r²SCAN+U run on BiMoO4 (Pnc2) finished: bulk modulus = 112 GPa
HSE06 hybrid DFT run on C6H8Cl4N4Pt (No. 15) finished: theoretical band gap = 3.2 eV